formula; symmetry; system; functional; remark; surface energy [J/m²]
titanium silicide TiSi; #65; (010) face, 12.3 Å thick layer; DFT (PBE); doubtful: it includes the strain energy of another functional's geometry; 1.11
indium gallium arsenide In2GaAs3; #119; (100) face, 6.3 Å thick layer; DFT-LDA; doubtful: it includes the strain energy of another functional's geometry; 0.72
thorium copper silicide ThCu2Si2; #129; (100) face, 6.1 Å thick layer; r2SCAN meta-GGA; -; 1.56
cobalt nickel boride CoNiB; #46; (010) face, 9.8 Å thick layer; r2SCAN meta-GGA; doubtful: it includes the strain energy of another functional's geometry; 2.98
alpha-CsHF2(100) slab; -; 9.2 Å thick layer; DFT (PBEsol); -; 0.16
half-Heusler LuNiSb; F-43m; (110) surface, 4.4 Å film; MACE-MPA-0 (machine-learned potential); -; 1.14
Ga3PAsSb(100) slab; #44; 8.2 Å thick layer; WC; doubtful: it includes the strain energy of another functional's geometry; 0.63
FeTeS(100) slab; #31; 9.0 Å thick layer; MACE-MPA-0 (machine-learned potential); -; 0.54
ordered AlAs0.8Sb0.2(11-20) slab; #160; 6.1 Å thick layer; PET-OMAD-S (machine-learned potential); -; 0.74
beta-Ga2O3(100) slab; #12; 6.1 Å thick layer; DFT-LDA; doubtful: it includes the strain energy of another functional's geometry; 0.78
Mn-Fe-Ni compound Mn2FeNi; #123; (110) face, 8.0 Å thick layer; MACE-MPA-0 (machine-learned potential); -; 1.85
CuPt-ordered GaP0.5As0.5(11-20) slab; -; 7.8 Å thick layer; PBEsol+D3(BJ); doubtful: it includes the strain energy of another functional's geometry; 1.07